Task: estimate the GFN1-xTB (tight binding) result for graphite (C) (P63/mmc) (+0.5% biaxial strain in the (0001) plane).
Answer: softest optical mode frequency at q = 0 (negative if unstable) 22.08 cm^-1

Q: What does DFT (PBEsol) give for MoNb3O8 (Cmmm) (remark: doubtful)?
A: The average volume per atom is 11.5 Å3/atom.